r2SCAN+rVV10 predicts that a (0001)-cut slab of B4 (wurtzite, P63mc) ZnO with 6 cationic layers and vacuum on both sides (2×2 surface cell, 1 O²⁻ per 36 Å² added at the polarization's positive end, the same number removed at its negative end) (remark: not checked against measurements) has a ⟨d_bond⟩ in cation layer 1 from the P+ face of 1.988 Å, a ⟨d_bond⟩ in cation layer 2 from the P+ face of 1.978 Å, a ⟨d_bond⟩ in cation layer 3 from the P+ face of 1.972 Å, a ⟨d_bond⟩ in cation layer 4 from the P+ face of 1.971 Å, a ⟨d_bond⟩ in cation layer 5 from the P+ face of 1.970 Å and a ⟨d_bond⟩ in cation layer 6 from the P+ face of 1.899 Å. CCSD(T)//ωB97X-D3(BJ) predicts that the gas-phase dissociative electron attachment e⁻ + SiEt4 → SiEt3⁻ + C2H5 (remark: not checked against measurements) has a thermochemical threshold at 0 K of 2.73 eV. DFT-r2SCAN predicts that a hafnium vacancy next to a fluorine-on-oxygen substitution (V_Hf–F_O) in zircon-type HfSiO₄ (charge state -1, C1 symmetry) has a bond length r(F–Si) in the defect centre of 1.614 Å, an O-O bond distance at the defect site of 1.486 Å and a total magnetic moment (spin contribution) of 0 μ_B. transition-state theory on rev-vdW-DF2//r2SCAN+rVV10 predicts that the etch step (*Si)3Si(OH) + HF(g) + H2O(g) → (*Si)2SiF(OH) + *SiH + H2O(g) (HF breaking the Si-Si back bond, with H2O as the proton's relay) on (111)-oriented Si with 100% of its top-layer atoms carrying one OH apiece (1.15 nm² supercell) (remark: r2SCAN+rVV10 missed its lab check on barriers; a higher saddle may lie on the way) has a log10 of the rate constant in s⁻¹ for reaction from the adsorbed state at 25 °C of -18.2, a log10 of the rate constant in s⁻¹ for reaction from the adsorbed state at 250 °C of -4.9 and a log10 of the rate constant in s⁻¹ for reaction from the adsorbed state at 600 °C of 2.3. PBEsol on r2SCAN geometries gives Ga on Ru's site in amorphous Ru72B28 (mean over sites) (remark: not checked against measurements; a learned potential made the glass; some hops differ from the host atom's; sites were chosen for an easy hop of the host's atom) a binding energy with an adjacent ruthenium vacancy, positive when binding is favorable of 0.29 eV. r2SCAN+rVV10 gives the reaction N-Zr(NEtMe)3* + NH3 + NH3 → N-Zr(NH2)(NEtMe)2* + HNEtMe + NH3 (co-reactant's ligand exchange; following N-H* + Zr(NEtMe)4 → N-Zr(NEtMe)3* + HNEtMe; the grafted Zr is bonded to one NH and one NH2 of the surface) on (0001) surface of β-Si₃N₄ covered with NH₂ (6.0 nm⁻²) and NH (6.0 nm⁻²) (1.50 nm² surface cell) a ΔZPE (adsorbed reactants → transition state) of -0.20 eV, a ΔZPE‡ relative to the separated reactants of -0.02 eV and a zero-point energy correction to the reaction energy (separated reactants to separated products) of 0.07 eV. DD-r2SCAN predicts that W on Hf's site next to Y on Hf's site in monoclinic HfO2 in P21/c (in its lowest form at each charge) (remark: not checked against measurements) has a (+/0) level relative to the valence band maximum of 3.40 eV, a pressure coefficient of the energy separation from the VBM up to the (+1/0) level of 12 meV/GPa and a ∂(E_CBM − ε(+1/0))/∂P of -5 meV/GPa. DFT-HSE06 predicts that Re on Al's site in α-Al2O3 in R-3c (charge +1, spin 3/2, about C3 symmetry, nucleus: O with 3 Al at 1.86 to 2.01 Å and 1 Re at 1.98 Å, 1.98 Å from the atom with the most spin, mean of 3 alike) has a ¹⁷O A_iso of -1.72 MHz, a ¹⁷O anisotropic HFCC A_aniso (A∥ = A_iso + 2A_aniso) of 3.29 MHz, a site spin magnetisation (Voronoi-cell integration) of 0.129 electrons, an atomic s spin population ρ_s (PAW sphere) of 0.001 electrons and a site-projected net spin of p character (PAW sphere) of 0.058 electrons.